{"formula": "MgPb2O3", "case": "sheet, on the lattice of MgSn2O3", "xc": "DFT-LDA", "ionization potential [eV]": 4.92}